DFT results

ZrTaS4 (Cm) was studied in rVV10, where its DOS near EF (about ±0.2 eV) equals 0.890 states/eV per atom, its G_Hill equals 19.97 GPa, its polycrystalline Young's modulus (Hill) equals 52.45 GPa and its Poisson's ratio (Voigt–Reuss–Hill average) equals 0.313.
Within HSE06 hybrid DFT, CdPbTe2 (R3m) is found to have an atomic volume of 40.8 A^3/atom.
Within HSE06 hybrid DFT, VW2MoSi8 (P4/mmm) is found to have an atomic volume of 13.1 A^3/atom.
Within WC, BaAu2Sn2 (I4/mmm) (remark: doubtful: it includes the strain energy of another functional's geometry) is found to have an enthalpy of formation of -0.61 eV/atom.
Ti8Al2BiSb (P-1) was studied in AM05 (remark: doubtful: it includes the strain energy of another functional's geometry), where its enthalpy of formation equals -0.30 eV/atom.
Within WC, Fe3TiSi2 (P-3m1) (remark: doubtful: it includes the strain energy of another functional's geometry) is found to have an energy relative to the composition-weighted average of FeSi and FeTi in their Pm-3m forms of -179.0 meV per atom.
Within DFT (PBEsol), Ba2YSbO6 (R-3) (remark: without LO-TO splitting) is found to have a highest phonon wavenumber at q = 0 (without LO–TO splitting) of 748 1/cm.
La3ZnSn2 (P4/mmm) was studied in DFT (PBEsol), where its bulk modulus B equals 54 GPa.
ordered Hf0.75Zr0.25S2 (Pm) was studied in DFT-LDA (remark: doubtful: it includes the strain energy of another functional's geometry), where its energy relative to the composition-weighted average of HfS2 and ZrS2 in their R-3m forms equals 0.590 meV per atom.
Within rVV10, CdGe2SeTe2 (P3m1) (remark: without LO-TO splitting) is found to have a highest phonon wavenumber at q = 0 (without LO–TO splitting) of 165 1/cm.
Within PET-MAD-S 1.6 (machine-learned potential), InGa2P3 (Cmc21) (+1.2% biaxial strain parallel to (100)) is found to have an E(ε) − E(0) of 3.114 meV per atom and a half-trace of the in-plane stress tensor (compression negative) of 1.867 GPa.
SrP (P-6m2) (on the lattice of CaP) was studied in DFT (PBEsol), where its average nearest-neighbour interatomic distance equals 2.629 Å and its mean distance between the strontium site and the 6 closest atoms equals 2.906 Å.